monoclinic InCdAgSe3 [#9]
functional: HSE06 hybrid DFT
energy relative to the Cm order with 71% unlike pairs: -0.226 meV/atom